{"formula": "monoclinic TaTiV2O8", "sg": "Cm, #8", "case": "under biaxial strain of -1% in the (001) plane", "xc": "CHGNet 0.3.0 (machine-learned potential)", "volume [Å³/atom]": 12.6}
{"formula": "rhombohedral Al2NP", "sg": "R3m, #160", "case": "-3% [1-100] uniaxial strain", "xc": "DFT-PBEsol", "volume [Å³/atom]": 14.7}